{"formula": "Al4Sb3As", "sg": "P-43m", "case": "Fe-on-Al substitution (Fe_Al), alloy with an ordered atomic arrangement", "xc": "r2SCAN+rVV10 with HSE06 band edges", "remark": "this method missed its lab check on levels", "zero-phonon line for hole capture in charge state -1 [eV]": 0.82, "reorganization energy for hole capture by the q = -1 defect [eV]": 0.06, "emission linewidth at 300 K for hole capture by the -1 charge state [eV]": 0.13}